First-principles data

Compound & Case & Theory & Remark & Result \\
\hline
a-Al2O3 with a surface OH coverage of 7.2 per nm² & reaction O-H* + MoCl5 → O-MoCl4* + HCl at a full inhibitor layer of butyl(dimethylamino)dimethylsilane (bound by SiMe2(nBu)(NMe2) + H* → SiC6H15* + C2H7N; 2.7 per nm²), simulation cell cross-section 1.11 nm² & rev-vdW-DF2//r2SCAN+rVV10 & not checked against measurements; a higher saddle may lie on the way; from a constrained structure, not a true saddle; one patch of a glass that a learned potential made; the slab has a lower form & saddle-point energy relative to the isolated reactants 2.59 eV; activation barrier from the adsorbed state 3.17 eV; change in transition-state energy due to the inhibitor (inhibited − uninhibited, most favorable site on each) 3.61 eV \\
W(110) (clean surface) & reaction Mo(C6H6)2 → C12H11Mo* + H* (by C-H scission) at a full inhibitor layer of acetylacetone (enol) (bound by Hacac → C5H7O2* + ½ H2; 2.7 per nm²), simulation cell cross-section 1.48 nm² & optB88-vdW//r2SCAN+rVV10 & not checked against measurements; a structure isn't fully relaxed; the top may be a constrained point on the way into the layer & saddle-point energy relative to the isolated reactants 2.75 eV; change in transition-state energy due to the inhibitor (inhibited − uninhibited, most favorable site on each) 5.61 eV \\